compound & symmetry & case & theory & remark & computed band gap [eV] \\
\hline
Ag$_2$BaSiSe$_2$Te$_2$ & Fmm2 & (110)-oriented surface, 10.9 Å slab & hybrid DFT (HSE06) & - & 2.04 \\
SnPtS & Pca2$_1$ & (100)-oriented surface, 6.1 Å slab & HSE12 & - & 1.70 \\
Ga4P3Sb & Cm & (010) surface, 4.0 Å film & AM05 & - & 1.76 \\
Zn$_2$AgBa & R3m & (11$\bar{2}$0)-oriented surface, 11.2 Å slab & hybrid DFT (HSE06) & - & 0.00 \\
Ga$_4$V$_2$Ca & I4/mmm & - & hybrid DFT (HSE06) & - & 0.00 \\
RuCaBN & P4/nmm & (100)-oriented surface, 3.6 Å slab & hybrid DFT (HSE06) & - & 0.00 \\
Ir$_3$W & Pm$\bar{3}$m & (111)-oriented surface, 4.5 Å slab & hybrid DFT (HSE06) & - & 0.00 \\
Zn$_2$AgBO$_4$ & I$\bar{4}$2m & (100)-oriented surface, 9.5 Å slab & HSE03 & - & 1.88 \\
ZrPtSSe3 & Cm & sheet, 1 layer & MS-PBEl & - & 0.91 \\
Rh$_2$BaF$_{12}$ & P$\bar{1}$ & - & HSE06+D3(BJ) & - & 1.98 \\
V5Tl & Cmmm & - & hybrid DFT (HSE06) & - & 0.00 \\
BiAlS$_2$ & R$\bar{3}$m & - & mBEEF & - & 0.00 \\
SnBi$_2$FeO$_6$ & P2$_1$/c & - & HSE12s & - & 3.53 \\
Pb5STeSe3 & Imm2 & - & hybrid DFT (HSE06) & - & 0.71 \\
Fe$_3$W$_2$Si & P6$_3$/mmc & (10$\bar{1}$0)-oriented surface, 4.1 Å slab & DFT (r2SCAN) & - & 0.00 \\
MnSbSe2Br & Pnma & - & hybrid DFT (HSE06) & not the ground state & 1.69 \\